DFT results

Pb3ZrTiSnO9 in #6
functional: DFT-r2SCAN
theoretical density: 8.251 g cm⁻³
mean nearest-neighbor separation: 2.066 Å
unit cell dimension a: 5.859 Å
b: 4.055 Å
unit-cell edge length c: 9.079 Å
β (conventional cell): 107.3 °

ordered AlAs0.5P0.5 in #115
functional: DFT-r2SCAN
theoretical density: 3.055 g cm⁻³
mean nearest-neighbor separation: 2.404 Å
mean separation ⟨d⟩ between phosphorus and its 4 closest neighbors: 2.390 Å
mean separation ⟨d⟩ between arsenic and its 4 closest neighbors: 2.443 Å

MgVAsO6 in #8
functional: DFT-PBEsol
theoretical density: 3.651 g cm⁻³
mean nearest-neighbor separation: 1.740 Å
unit cell dimension a: 9.637 Å
b: 3.605 Å
unit-cell edge length c: 6.608 Å
β (conventional cell): 102.7 °

Na10In2Se7S in #6
functional: DFT-PBEsol
theoretical density: 3.394 g cm⁻³
mean nearest-neighbor separation: 2.711 Å
unit cell dimension a: 6.905 Å
b: 9.157 Å
unit-cell edge length c: 8.081 Å
β (conventional cell): 90.59 °

spinel ZnSc2S4
functional: DFT-r2SCAN
theoretical density: 3.254 g cm⁻³
mean nearest-neighbor separation: 2.419 Å
unit cell dimension a: 10.50 Å
mean separation ⟨d⟩ between zinc and its 4 closest neighbors: 2.354 Å
lab value: a = 10.483 Å (spinel)

Cs4Na3LiSi2O8 in #1
functional: DFT-PBE
theoretical density: 4.001 g cm⁻³
mean nearest-neighbor separation: 2.074 Å
unit cell dimension a: 6.132 Å
b: 6.269 Å
unit-cell edge length c: 8.866 Å
mean separation ⟨d⟩ between lithium and its 4 closest neighbors: 2.104 Å

HfZrSi2O8 in I-4m2
functional: DFT-PBEsol
theoretical density: 5.767 g cm⁻³
mean nearest-neighbor separation: 1.720 Å
unit cell dimension a: 6.608 Å
unit-cell edge length c: 5.986 Å
mean separation ⟨d⟩ between hafnium and its 8 closest neighbors: 2.187 Å
mean separation ⟨d⟩ between zirconium and its 8 closest neighbors: 2.192 Å

ordered SiSe1.5S0.5 in #5
functional: DFT-PBE
theoretical density: 3.410 g cm⁻³
mean nearest-neighbor separation: 2.235 Å
unit cell dimension a: 10.69 Å
b: 5.962 Å
unit-cell edge length c: 5.848 Å
β (conventional cell): 121.8 °

Rb2AgInBrCl5 in I4mm
functional: DFT-PBEsol
theoretical density: 3.844 g cm⁻³
mean nearest-neighbor separation: 2.772 Å
unit cell dimension a: 7.290 Å
unit-cell edge length c: 10.58 Å
mean separation ⟨d⟩ between bromine and its 2 closest neighbors: 2.713 Å
mean separation ⟨d⟩ between chlorine and its 2 closest neighbors: 2.579 Å

Cs2PtCl5F in #107
functional: DFT-r2SCAN
theoretical density: 4.095 g cm⁻³
mean nearest-neighbor separation: 2.531 Å
unit cell dimension a: 7.154 Å
unit-cell edge length c: 10.41 Å
mean F NN distance: 1.981 Å
mean Cl NN distance: 2.329 Å

Sc2GaAlO6 in #146
functional: DFT-PBEsol
theoretical density: 4.600 g cm⁻³
mean nearest-neighbor separation: 1.938 Å
unit cell dimension a: 5.123 Å
unit-cell edge length c: 13.47 Å
mean separation ⟨d⟩ between gallium and its 6 closest neighbors: 2.014 Å
mean separation ⟨d⟩ between scandium and its 6 closest neighbors: 2.118 Å

KAgAlF5 in Pmmm
functional: DFT-PBEsol
theoretical density: 3.742 g cm⁻³
mean nearest-neighbor separation: 2.035 Å
unit cell dimension a: 3.647 Å
b: 5.501 Å
unit-cell edge length c: 5.949 Å
mean separation ⟨d⟩ between potassium and its 10 closest neighbors: 2.835 Å

SnPb3S4 in Pm-3m
functional: DFT-PBEsol
theoretical density: 7.160 g cm⁻³
mean nearest-neighbor separation: 2.931 Å
unit cell dimension a: 5.862 Å
mean separation ⟨d⟩ between lead and its 6 closest neighbors: 2.931 Å
mean separation ⟨d⟩ between tin and its 6 closest neighbors: 2.931 Å

ScAlIn2O6 in R3
functional: DFT-PBEsol
theoretical density: 5.825 g cm⁻³
mean nearest-neighbor separation: 1.989 Å
unit cell dimension a: 5.295 Å
unit-cell edge length c: 14.00 Å
mean separation ⟨d⟩ between indium and its 6 closest neighbors: 2.189 Å
mean separation ⟨d⟩ between aluminum and its 6 closest neighbors: 1.949 Å

Cd6Se3TeS2 in #8
functional: DFT-PBEsol
theoretical density: 5.466 g cm⁻³
mean nearest-neighbor separation: 2.587 Å
unit cell dimension a: 7.427 Å
b: 12.88 Å
unit-cell edge length c: 7.426 Å
β (conventional cell): 109.4 °

ordered Zr0.25Ti0.75Li in #107
functional: DFT-PBEsol
theoretical density: 2.895 g cm⁻³
mean nearest-neighbor separation: 2.823 Å
unit cell dimension a: 4.059 Å
unit-cell edge length c: 18.28 Å
mean separation ⟨d⟩ between zirconium and its 12 closest neighbors: 2.966 Å
mean separation ⟨d⟩ between titanium and its 12 closest neighbors: 2.944 Å